We ran HSE06 on cubic Ba2RuZnO6 (space group Fm-3m, #225) (remark: not the ground state) and found that its formation energy per atom is -1.80 eV per atom. When orthorhombic BaLuAgS3 (space group Cmcm, #63) (-0.5% biaxial strain in the (001) plane) is calculated with r²SCAN, the calculated min. direct gap is 2.179 eV.